{"compound": "a-InGaZnO4 (cooling rate 3 K/ps)", "system": "H atom (neighbours Zn at 1.65 Å (which has 3 O), Zn at 1.95 Å (5 O); nearest O at 2.69 and 2.78 Å) at an O vacancy holding one H (charge 0; as H on metal; the missing O was bonded to 1 In, 1 Ga and 1 Zn; nearest metals Ga at 2.0 Å, In at 2.0 Å, Zn at 2.1 Å, Zn at 2.8 Å and Ga at 3.0 Å)", "method": "LAK on r2SCAN geometries", "remark": "a learned potential made the glass; it may ionize in a larger cell; this form is never the stable one in HSE06", "s-orbital spin population in the atom's PAW sphere [electrons]": 0.037}